Computed values

We ran phonons alone in PBEsol, with the spins held in order, at 300 K on Fe2 Ga1 Ir1 (F$\bar{4}$3m) and found that its phonon-limited electrical resistivity at room temperature is 9.16 μΩ·cm and its electronic mean free path ℓ (300 K, phonon scattering only) is 22.1 nm.

When Ge3 O12 Sr3 Y2 (Ia$\bar{3}$d) is calculated with HSE06, the volume per atom is 14.1 Å3/atom.

When Cu1 O8 P2 V1 (P2$_{1}$/m) is calculated with r2SCAN+U (remark: with a line 84% as strong at 1016 cm⁻¹), the ν of the most intense IR absorption is 839 cm^-1.

When C1 O2 Pm3 (C2/c) is calculated with isotropic Eliashberg theory in r2SCAN, the superconducting critical temperature T$_{c}$ from the isotropic Eliashberg equations is 0.4 K.

We ran G0W0@r2SCAN on Ca2 O32 Ta15 (R$\bar{3}$) and found that its reduction in band dispersion at E$_{F}$ by G₀W₀ corrections to r²SCAN is -20 %, its occupied bandwidth from G₀W₀ on top of r²SCAN is 0.10 eV and its G0W0 quasiparticle weight at the Fermi level (r2SCAN starting point) is 0.66.

We ran HSE06 on alpha-NbO2 (I41/a) and found that its total magnetic moment per atom is 0.00 μ_B/atom.

We ran r2SCAN+U on Ba1 Ga2 O9 P2 (C2) and found that its E$_{f}$ is -2.55 eV atom⁻¹.

We ran r2SCAN on B6 O15 Tm4 (C2/c) and found that its shear modulus G is 90 GPa and its elastic modulus is 230 GPa.

We ran r2SCAN on the (201) surface of Hf2CuSi2 (P4/mbm) and found that its electron work function is 4.27 eV.

We ran r2SCANh on Ge1 Mg2 N4 Si1 (Pmn2$_{1}$) and found that its calculated direct gap E$_{g}$^dir is 3.91 eV, its calculated band gap with SOC is 3.91 eV, its density is 3.86 g/cc and its energy relative to the most stable decomposition products is 55 meV per atom.

We ran HSE06 with independent particles, at long wavelengths on kesterite Cu$_{2}$ZnSiS$_{4}$ and found that its zero-frequency IPA birefringence from the HSE06 band structure is 0.011 and its n(0) (HSE06, IPA) is 2.42.

When Bi2 Fe1 Te4 (Pnma) is calculated with r2SCAN, the volume per atom is 32.0 Å3/atom.

When LiYCu2Ge2 (P-3m1) is calculated with linear response in r2SCAN, the λ is 0.39.

When Ga2GeS (I-42d) is calculated with HSE06, the volume per atom is 22.3 Å3/atom.

We ran r2SCAN on the (21-31) surface of AlB2-type YB2 (P6/mmm) and found that its surface energy γ is 1.98 J/m².

We ran r2SCAN+rVV10 on Bi3 Si1 Th4 (P2/c) and found that its density is 10.20 g/cc, its energy relative to the most stable decomposition products is 5 meV per atom, its crystal binding energy relative to isolated atoms is 5.53 eV atom⁻¹ and its density of states at the Fermi level is 0.43 per eV per atom.

We ran r2SCAN on BaCu2Ge (Pmmn) and found that its volume per atom is 21.7 Å3/atom.

We ran r2SCAN+rVV10 on Ga2SiSe (I-42d) and found that its density is 4.47 g/cc, its energy relative to the most stable decomposition products is 42 meV per atom and its crystal binding energy relative to isolated atoms is 3.69 eV atom⁻¹.

We ran derived from displacements and Berry phases for the dielectric response (r2SCAN+U) on Cr1 Na2 O4 Rb1 (I$\bar{4}$2m) and found that its mean polar phonon frequency is 163 cm^-1.

When NiAs-type ScTe is calculated with anisotropic Eliashberg theory in PBEsol, with spin-orbit coupling, the anisotropic Migdal–Eliashberg critical temperature T$_{c}$ with spin–orbit coupling (SOC) is 0.1 K.

We ran r2SCAN+rVV10 on a (111)-oriented surface of O4 Rh2 Zn1 (Fd$\bar{3}$m) and found that its ionization potential is 4.22 eV.

When Lu2Si2O7 (C2/m) is calculated with r2SCAN, the lattice thermal conductivity along the most conductive direction at room temperature (r2SCAN) is 11.28 W/(m K).

When Ruddlesden-Popper Ba2ZrO4 (I4/mmm) is calculated with r2SCAN+rVV10, the bulk elastic modulus is 121 GPa.

When the (110) surface of CaTe (F-43m) is calculated with r2SCAN, the ionization potential is 5.40 eV.

We ran r2SCAN on Hf$_{2}$AlN MAX phase and found that its total magnetic moment per atom is 0.00 μ_B/atom.

We ran r2SCAN's bands fitted to HSE06's (with spin-orbit coupling) on Cd1 In2 S4 (Fd$\bar{3}$m) and found that its bandgap of the input band structure (HSE06 with SOC) is 2.29 eV.

When Sn2 Zr1 (Fddd) is calculated with the Boltzmann equation for a metal (on r2SCAN's electron-phonon coupling, with PBEsol's spin-orbit correction), the electron MFP at room temperature (r²SCAN, incl. SOC correction if any) is 12.4 nm, the phonon-limited electrical resistivity at room temperature (r2SCAN, including any spin-orbit correction) is 16.23 μΩ·cm, the electrical resistivity of a square nanowire 8 nm wide at room temperature (r2SCAN, with any SOC correction) is 34.2 μΩ·cm, the electron momentum relaxation time at room temperature (Drude model) is 14.1 fs, the resistivity anisotropy ρ$_{max}$/ρ$_{min}$ (r2SCAN, with any spin-orbit correction) is 1.20 and the lowest principal value of ρ$_{e}$-ph at room temperature from r2SCAN with any correction for spin-orbit interaction is 15.02 μΩ·cm.

We ran r2SCAN on langbeinite-type Cs$_{2}$Mg$_{2}$W$_{3}$O$_{12}$ and found that its E$_{f}$ is -2.56 eV atom⁻¹.

When TiNbSbO6 (P-1) is calculated with r2SCAN, the volume per atom is 12.3 Å3/atom.

When La2I3Cl3 (P-6) is calculated with QSGW, the E$_{g}$^dir (QSGW) is 5.36 eV.

We ran r2SCAN on N1 Ti1 V2 (P4/nmm) and found that its signed spin polarisation of the current (majority +, minority −) is 0.00 %, its lowest plasma frequency ω$_{p}$ along any direction is 1.91 eV, its maximum directional plasma frequency ω$_{p}$,max is 3.42 eV, its resistivity × mean free path (ρλ) is 16.2 10⁻¹⁶ Ω m², its ρ$_{0λ}$ along the optimal transport axis is 13.4 10⁻¹⁶ Ω m² and its ρλ along the worst axis is 28.1 10⁻¹⁶ Ω m².

When CuMg2GaS4 (Pmn21) is calculated with HSE06, the total magnetic moment per atom is 0.00 μ_B/atom.